Calculated properties

Σ5 (001) twist grain boundary in bcc Fe by r2SCAN (remark: this method missed its lab check; r2SCAN probably overstates its magnetism) => EGB 1.221 J/m2, grain boundary excess volume per unit area 0.34 Å
indium gallium oxide (amorphous, 1 In per 1 Ga), O atom (bonded to 2 In and 1 Ga at 1.85 to 2.13 Å), defect-free, melt-quenched sample 2 by r2SCAN with semicore states (remark: such values missed their lab check; a learned potential made the glass) => nuclear quadrupole coupling constant C_Q of ¹⁷O 5.36 MHz
amorphous InGaZnO4 of low density (4.75 g/cm³), Ga atom (bonded to 4 O; 3.72 Å from the defect) at an O vacancy holding two H (charge 0; as two H on metals; the missing O was bonded to 2 In, 1 Ga and 1 Zn; nearest metals In at 2.0 Å, Ga at 2.3 Å, In at 2.5 Å, Zn at 2.5 Å and Zn at 3.4 Å) by LAK on r2SCAN geometries (remark: such values missed their lab check; a learned potential made the glass) => quadrupole interaction constant C_Q of the ⁷¹Ga nucleus -25.0 MHz
hexagonal gallium mononitride by r2SCAN => lattice parameter along the a axis 3.189 Å, lattice parameter c 5.193 Å; vs experiment: a = 3.189, c = 5.186 Å (hexagonal)
clean Mo(110), reaction Mo(PhEt)2 → C16H19Mo* + H* (by C-H scission; Mo(PhEt)2 = bis(ethylbenzene)molybdenum) at a full inhibitor layer of acetic acid (bound by AcOH → C2H3O* + O* + ½ H2; 3.9 per nm²), A = 1.54 nm² per cell by optB88-vdW//r2SCAN+rVV10 (remark: not checked against measurements) => apparent activation energy relative to the separated reactants 1.38 eV, ETS(inhibited) − ETS(uninhibited), each at its best site 4.24 eV, energy change of reaction from isolated reactants to adsorbed products 0.71 eV
H-terminated Si(111) (one H per surface Si atom), band of the skeletal bend at Mo bonded to Cl, two O and Si (mixed with the motion of the slab's own bonds; Mo-Cl stretch of Cl bonded to Mo; one mode per cell) at the reacting site after the step Si-H* + MoO2Cl2 → Si-MoO2Cl* + HCl, in-plane cell area of 1.2 nm² by PBEsol (remark: not checked against measurements; the product may have lower forms; less sure, as it couples to atoms that were held; rough, from few k-points) => IIR per cell (in-plane, x + y) 1.4 km/mol
amorphous phase of In-Ga-Zn-O with 4:1:1 cation stoichiometry, In atom (bonded to 5 O; 2.79 Å from the defect) at interstitial H (charge -1; as H on metal; nearest metals Zn at 1.8 Å, In at 1.8 Å, In at 2.8 Å, Ga at 2.9 Å and In at 3.0 Å) by r2SCAN (remark: such values missed their lab check, which had only other elements; a learned potential made the glass; usually not the lowest form at this charge; the sign means little, as η is near 1) => ¹¹⁵In nuclear quadrupole coupling constant (C_Q) -72 MHz, asymmetry ηQ of the quadrupole coupling tensor 0.95
CH3CO(ads) → CH2CO(ads) + H(ads) on the Ru(0001) surface by harmonic transition-state theory on rev-vdW-DF2 (remark: this method missed its lab check on barriers) => log10 kf(200 °C) in s⁻¹ 8.7, log10 kf(300 °C) in s⁻¹ 9.2, log10 kf(400 °C) in s⁻¹ 9.6, base-10 logarithm of the per-site reverse rate constant in s⁻¹ at 300 °C and unit coverages 7.3
clean TiN(100) versus NH2/NH-terminated amorphous Si3N4 (4.3 and 4.3 nm⁻², respectively), initial uptake of bis(cyclopentadienyl)ruthenium after the inhibitor butanethiol (100 Pa; a full layer wherever it stays), at 10 Pa precursor by transition-state theory on rev-vdW-DF2//r2SCAN+rVV10 (no better than guessing on published processes) (remark: this method missed its lab check on sticking probabilities; first steps on ideal surfaces, not a film's selectivity; one patch of a glass that a learned potential made; the slab has a lower form; this approach missed its lab check on selectivity; uptake on TiN(100) is rough) => decimal log of the ratio of uptake rates on TiN(100) and on Si3N4 at 150 °C -45.8, decimal log of the ratio of uptake rates on TiN(100) and on Si3N4 at 250 °C -36.9, decimal log of the ratio of uptake rates on TiN(100) and on Si3N4 at 350 °C -30.8
gaseous TaF5(NMe3), name: pentafluoro(trimethylamine)tantalum by binary-encounter-Bethe (BEB) theory on Hartree-Fock orbitals with an ωB97M-V threshold (remark: not checked against measurements; Hartree-Fock's electronic state may differ from DFT's) => total electron-impact ionization cross section at 12 eV 0.0492 Å², total electron-impact ionization cross section at 15 eV 0.311 Å², total electron-impact ionization cross section at 20 eV 2.35 Å², total electron-impact ionization cross section at 30 eV 7.85 Å², total electron-impact ionization cross section at 50 eV 13.7 Å², total electron-impact ionization cross section at 70 eV 15.9 Å²
one H sitting in an O vacancy of amorphous In-Ga oxide having In:Ga = 1:2, +1 charge state, H–Ga and H–In bond lengths 1.72 and 2.01 Å, shortest H···O distance 2.52 Å by r2SCAN (remark: a learned potential made the glass; this method's wavenumbers just missed their lab check) => wavenumber of the stiffest harmonic H mode 1457 1/cm, Bader charge of the hydrogen atom -0.50 e
clean W(110), reaction [Cl]* + Hf(NMe2)4 → NMe2* + [Cl]Hf(NMe2)3 (Hf(NMe2)4 = tetrakis(dimethylamido)hafnium) at a full inhibitor layer of chlorotrimethylsilane (bound by SiMe3Cl → SiC3H9* + Cl*; 2.0 per nm²), A = 1.48 nm², P = 10 Pa by transition-state theory on rev-vdW-DF2//r2SCAN+rVV10 (remark: not checked against measurements; from a constrained structure, not a true saddle; with estimated vibrations) => common logarithm of the forward reaction rate coefficient (per second, from the adsorbed state) at 250 °C -3.9